Calculated properties

SnPt2SeS2 (space group C2/m)
functional: optB88-vdW
electronic density of states near the Fermi level (within about 0.4 eV): 0.318 states/eV per atom

Mg6Pd8ZnCd (space group Cmmm)
functional: optPBE-vdW
electronic density of states near the Fermi level (within about 0.4 eV): 0.295 states/eV per atom

Zn2SbTi3O8 (space group R-3m), (10-10) plane strained biaxially by +1%
functional: PBEsol
electronic density of states near the Fermi level (within about 0.4 eV): 0.354 states/eV per atom
strain energy: 1.820 meV/atom
mean biaxial stress (tension positive): 2.424 GPa

ScFe6Ge4 (space group R-3m), ↑↑ spin arrangement
functional: LDA+SOC
electronic density of states near the Fermi level (within about 0.4 eV): 1.071 states/eV per atom
largest local magnetic moment (spin contribution): 1.513 μB
maximum on-site orbital magnetic moment (absolute value): 0.053 μB

Ag3TeF8 (space group C222)
functional: PBEsol
electronic density of states near the Fermi level (within about 0.4 eV): 0.456 states/eV per atom

In7Zn5 (space group Pmm2), at the lattice parameters of In7Sn5
functional: HSE06
remark: doubtful
electronic density of states near the Fermi level (within about 0.4 eV): 0.398 states/eV per atom

Ti3TaCo4Ga4 (space group Pmm2)
functional: HISS
electronic density of states near the Fermi level (within about 0.4 eV): 0.311 states/eV per atom
DOS spin polarization near E_F: 16.05 %
largest local magnetic moment (spin contribution): 2.062 μB

SbGa2Al4P7 (space group Imm2)
functional: PBEsol
electronic density of states near the Fermi level (within about 0.4 eV): 0.206 states/eV per atom

C4N5Te3 (space group P-1), P = 4.5 GPa
functional: r2SCAN+D3(BJ)
electronic density of states near the Fermi level (within about 0.4 eV): 0.176 states/eV per atom

NiPtAg4Cu10 (space group Pm), +3% strain applied along the [001] axis
functional: PBEsol
electronic density of states near the Fermi level (within about 0.4 eV): 0.403 states/eV per atom
strain energy: 6.530 meV/atom
stress along the uniaxial loading direction (positive for tension): 5.369 GPa

K2VCl3F (space group Immm), ISPIN = 1
functional: r2SCAN
electronic density of states near the Fermi level (within about 0.4 eV): 0.788 states/eV per atom
energy relative to the solution obtained from ferromagnetic initial spins: 2237 meV per V atom

YSn3 (space group P4/mmm)
functional: HSE06
electronic density of states near the Fermi level (within about 0.4 eV): 0.407 states/eV per atom